Computed values

Formula	Functional	PBEsol Reuss bulk modulus KR at 300 K [GPa]
V-phase AlSc2Si2	PBEsol, Reuss's bound at 300 K	103.2